Calculated properties

At the PBEsol level, the (10-10) facet of Al3PdRh2Zr3 (space group No. 189) (18.5 Å thick film) shows a D(E) averaged from about 0.2 eV below to about 0.2 eV above EF of 0.678 states/eV per atom.

At the mBEEF level, the (0001) facet of Ag3Te (space group No. 194) (7.1 Å thick film) shows a D(E) averaged from about 0.2 eV below to about 0.2 eV above EF of 0.280 states/eV per atom.